intermetallic CrPt9Ga2 in P4/mmm, No. 123, Cd at the Ga position (Cd_Ga), on 1 of 8 sublattice sites | PET-OMat-S (machine-learned potential) | substitution energy 1.0 eV
BaWN3 in C2/m, Se substituting for N (next to 1 N), 1 in 18 | r²SCAN | substitution energy 0.7 eV
Li5CuO4 (lithium copper oxide) in C2/m, No. 12, Cd at the Cu position (Cd_Cu), on 1 of 7 sublattice sites | r2SCAN+D4 | substitution energy 0.8 eV
HfZrNi2Ge4 in P4mm, Pt substituting for Ni, 1 in 8 | r²SCAN | substitution energy -0.1 eV
stannite-type copper zinc germanium selenide, Pd at the Cu position (Pd_Cu), on 1 of 8 sublattice sites | PBEsol | substitution energy 0.6 eV
Na5InS4 (sodium indium sulfide) in P21/m, No. 11, Al at the In position (Al_In), on 1 of 4 sublattice sites | r²SCAN | substitution energy -1.4 eV
ReSeTe, Sb substituting for Se (site 1 of 2) in a sheet, 1 in 12 | SCAN+rVV10 (remark: doubtful: it includes the strain energy of another functional's geometry) | substitution energy 1.4 eV
LaCr4Se8 in R-3m, V substituting for Cr (site 2 of 2), 1 in 8 | PET-OMat-S (machine-learned potential) | substitution energy -0.4 eV
IrNiGe2Si2 in R-3m, No. 166, As at the Ge position (As_Ge), on 1 of 8 sublattice sites | LDA (remark: doubtful: it includes the strain energy of another functional's geometry) | substitution energy 0.2 eV
ordered In0.2Ga0.2Al0.6P in P1, No. 1, Cd at the Al position (Cd_Al) (site 2 of 3), on 1 of 12 sublattice sites | LDA (remark: doubtful: it includes the strain energy of another functional's geometry) | substitution energy 2.0 eV
In2GaAs3 in R3, Si substituting for Ga (site 1 of 2), 1 in 4 | LDA (remark: doubtful: it includes the strain energy of another functional's geometry) | substitution energy 1.2 eV
Cs2TiP2 (cesium titanium phosphide) in Ibam, No. 72, Nb at the Ti position (Nb_Ti), on 1 of 6 sublattice sites | HSE06 | substitution energy 1.0 eV
niobium indium carbide MAX phase in P63/mmc, No. 194, Sn at the In position (Sn_In), on 1 of 8 sublattice sites | PBEsol | substitution energy -0.1 eV
pyrite-type platinum diphosphide, Te at the P position (Te_P), on 1 of 32 sublattice sites | PBEsol | substitution energy 2.4 eV
intermetallic Th5Pb3 in P63/mcm, No. 193, Y at the Th position (Y_Th) (8-fold site), on 1 of 20 sublattice sites | BEEF-vdW | substitution energy -0.3 eV
NiAgCu2Al6 in P3m1, Mn substituting for Ni, 1 in 4 | HSE06 | substitution energy 2.3 eV
SiO2 in Cmc21, N substituting for O (site 2 of 5), 1 in 16 | PBEsol | substitution energy 5.3 eV
Ca3Pt4Zn7 in P-1, Cd substituting for Ca (18-fold site), 1 in 6 | r2SCAN+SOC (remark: doubtful: it includes the strain energy of another functional's geometry) | substitution energy 1.8 eV
Hf3Ge2 (hafnium germanide) in P4/mbm, No. 127, Ru at the Hf position (Ru_Hf) (6-fold site), on 1 of 18 sublattice sites | PBEsol | substitution energy 1.6 eV
ThCr2Si2-type SrRh2As2, Pb at the As position (Pb_As), on 1 of 10 sublattice sites | MS0 (remark: doubtful: it includes the strain energy of another functional's geometry) | substitution energy 1.2 eV
lead tetraborate in Pmn21, No. 31, P at the O position (P_O) (site 1 of 4), on 1 of 28 sublattice sites | PBEsol | substitution energy 7.2 eV
alpha-arsenic telluride, Pb at the Te position (Pb_Te) (site 3 of 3), on 1 of 18 sublattice sites | rVV10 | substitution energy 0.6 eV
ordered MgHf0.5Zr0.5N2 in P2/m, No. 10, Li at the Mg position (Li_Mg) (site 1 of 2), on 1 of 8 sublattice sites | AM05 (remark: doubtful: it includes the strain energy of another functional's geometry) | substitution energy 2.0 eV
TaW3S2Se6 in P-6m2, No. 187, P at the Se position (P_Se) (site 1 of 3), on 1 of 18 sublattice sites | r2SCAN+D3(BJ) | substitution energy 1.4 eV
SnGeSe3 in P-31m, No. 162, Bi at the Sn position (Bi_Sn), on 1 of 6 sublattice sites | HSE06 (remark: doubtful: it includes the strain energy of another functional's geometry) | substitution energy -0.4 eV
CaPt7Sb2P2 in I4/mmm, No. 139, Pb at the Sb position (Pb_Sb), on 1 of 4 sublattice sites | HSE06 | substitution energy 0.4 eV
MgCe2Si2 in P4/mbm, Ca substituting for Mg, 1 in 6 | SevenNet-l3i5 (machine-learned potential) | substitution energy 0.4 eV
intermetallic Sr6RhGa2 in P31m, No. 157, Pb at the Ga position (Pb_Ga), on 1 of 6 sublattice sites | AM05 (remark: doubtful: it includes the strain energy of another functional's geometry) | substitution energy -0.7 eV
VSnS2Se2 in Cm, No. 8, N at the Se position (N_Se) (next to 1 Sn and 2 V), on 1 of 12 sublattice sites | r²SCAN (remark: doubtful: it includes the strain energy of another functional's geometry) | substitution energy 0.8 eV
ordered Na0.5Li0.5BaH3 in P4/mmm, No. 123, Ca at the Na position (Ca_Na), on 1 of 4 sublattice sites | LDA (remark: doubtful: it includes the strain energy of another functional's geometry) | substitution energy 0.1 eV
Sc5Hf3N8 in R-3m, Cl substituting for N (next to 2 Hf and 4 Sc), 1 in 16 | HSE06 (remark: doubtful: it includes the strain energy of another functional's geometry) | substitution energy 4.3 eV
Sn3PtS4Se4 in P3m1, No. 156, Al at the Sn position (Al_Sn) (site 1 of 3), on 1 of 9 sublattice sites | SG4 (remark: doubtful: it includes the strain energy of another functional's geometry) | substitution energy -0.6 eV